r2SCAN+rVV10 run on Ga-for-S substitution in a freestanding 2H-phase MoS₂ monolayer finished: most stable charge with Fermi level in mid gap = 0.00 e